First-principles data

At the PBE0+D4 level, CaNa2NI (P4/mmm) (-3% uniaxial strain along [100]) shows a computed bandgap of 1.69 eV.
At the HSEsol level, GaCuCl4 (P2/m) shows a computed bandgap of 2.26 eV.